Calculated properties

Within rSCAN, AlSBr (R3m) (remark: doubtful: it includes the strain energy of another functional's geometry) is found to have a total-energy difference E − E_P21/m of 16.98 meV atom⁻¹.